Computed values

## B2 NiZn
GGA-PBE results
remark: without LO-TO splitting
highest optical phonon frequency at Γ: 234 cm⁻¹

## Sn2SSe (R-3m)
PET-OMAD-S (machine-learned potential) results
frequency of the lowest Γ-point optical mode (negative values denote imaginary frequencies): 30.72 cm⁻¹

## AuCoSn₂ (Imm2, no. 44)
PET-OMat-S (machine-learned potential) results
remark: without LO-TO splitting
highest optical phonon frequency at Γ: 213 cm⁻¹

## Nb2CSi (R-3m)
GGA-PBE results
enthalpy of formation: -0.5 eV per atom

## MgAgAs-type LuPtSb
PW91 results
mean atomic volume: 23 Å³ per atom

## MgCaO₂ (R3̄m, no. 166), (112̄0) biaxial strain, ε = -1%
GGA-PBEsol results
remark: doubtful
me*: 0.68 mₑ

## WMo2N3 (C2/m)
LDA results
average DOS within approximately ±0.4 eV of the Fermi level: 0.466 states/eV per atom

## Ga₇PAs₆ (R3m, no. 160)
PBE+D3(BJ) results
calculated lowest direct bandgap: 0.415 eV

## WTaSe₂Te₂ (P6̄m2, no. 187)
r²SCAN results
average DOS within approximately ±0.2 eV of the Fermi level: 0.488 states/eV per atom

## WTiS₂Se₂ (P3m1, no. 156)
PBE+D3(BJ) results
mean atomic volume: 19 Å³ per atom

## Nb2Ti3N5 (Immm), on the lattice of Hf2Ti3N5
GGA-PBE results
average DOS within approximately ±0.2 eV of the Fermi level: 0.493 states/eV per atom

## Mg₂HgIn₂Pb (Pm, no. 6)
MACE-MPA-0 (machine-learned potential) results
mean atomic volume: 25 Å³ per atom

## W₂MoReSe₈ (P3m1, no. 156), external pressure of 8 GPa
LDA results
average DOS within approximately ±0.4 eV of the Fermi level: 0.240 states/eV per atom
largest local spin magnetic moment μ_spin: 0.000 μB

## Ta₂WMo₂C₅ (P3m1, no. 156), (0001) biaxial strain, ε = +2%
GGA-PBEsol results
average DOS within approximately ±0.2 eV of the Fermi level: 0.419 states/eV per atom
strain energy: 18.02 meV/atom
average in-plane stress (tensile positive): 13.98 GPa

## TiC (Fm-3m), on the lattice of HfC
GGA-PBE results
remark: without LO-TO splitting
highest optical phonon frequency at Γ: 299 cm⁻¹

## AgGaTe₂ (silver gallium telluride) (Ama2, no. 40)
PBE+D3(BJ) results
enthalpy of formation: -0.1 eV per atom
observed: AgGaTe2 (I-42d): formation enthalpy = -140.2 kJ/mol

## rock-salt VC (Fm-3m), +2% biaxial strain in the (001) plane, other dimensions held
LDA results
calculated VBM–CBM gap: 0.0 eV
observed: unstrained VC (NaCl type, Fm-3m): band gap = 0 eV (a metal, no gap)

## wurtzite SiGe
GGA-PBE results
E − E(Cm): 19.29 meV/atom

## Sm₂Fe₃Ge₅ (Ibam, no. 72)
GGA-PBE results
cell length a: 9.748 angstrom
unit-cell parameter b: 12.24 angstrom
cell length c: 5.688 angstrom

## Tl₂RbBiI₆ (Fm3̄m, no. 225)
SevenNet-0 (machine-learned potential) results
frequency of the lowest Γ-point optical mode (negative values denote imaginary frequencies): -27.91 cm⁻¹

## NbCrGe (P6̄2m, no. 189)
MACE-MPA-0 (machine-learned potential) results
mean atomic volume: 15 Å³ per atom

## Cs₂Zn₂Cl₃Br₃ (P6̄m2, no. 187), (101̄0) biaxial strain, ε = +1.2%
PET-OMat-S (machine-learned potential) results
strain energy: 0.895 meV/atom
average in-plane stress (tensile positive): 0.362 GPa

## B2 TiRu (Pm-3m)
GGA-PBEsol results
remark: without LO-TO splitting
highest optical phonon frequency at Γ: 231 cm⁻¹

## K₄SbTaO₆ (P3, no. 143), under uniaxial strain of -3% in the [0001] direction
r²SCAN results
mean atomic volume: 17 Å³ per atom

## Mo2Re2SSe7 (P3m1)
LDA results
remark: doubtful: it includes the strain energy of another functional's geometry
enthalpy of formation: -0.5 eV per atom

## Si₅C₇ (Cm, no. 8), (010) biaxial strain, ε = +1%
GGA-PBEsol results
average DOS within approximately ±0.4 eV of the Fermi level: 0.103 states/eV per atom
strain energy: 2.745 meV/atom
average in-plane stress (tensile positive): 4.011 GPa

## Sc₂Fe₁₇C₃ (R3̄m, no. 166)
GGA-PBEsol results
magnetic moment per atom: 1.3 μB/atom

## SnMgO₂ (P2₁/m, no. 11), (001) biaxial strain, ε = -1.5%
GGA-PBEsol results
me*: 0.60 mₑ

## MoAlN2 (P3m1)
GGA-PBE results
frequency of the lowest Γ-point optical mode (negative values denote imaginary frequencies): 165.8 cm⁻¹

## HgMgS2 (P3m1), +1% uniaxial strain along [0001]
PBE0@PBE results
calculated VBM–CBM gap: 2.3 eV

## NbW₂MoSe₈ (Pmm2, no. 25)
rev-vdW-DF2 results
remark: doubtful
average DOS within approximately ±0.4 eV of the Fermi level: 0.264 states/eV per atom

## CdInTeSe (P4/mmm, no. 123), under uniaxial strain of +4.5% in the [110] direction
CHGNet 0.3.0 (machine-learned potential) results
mean atomic volume: 28 Å³ per atom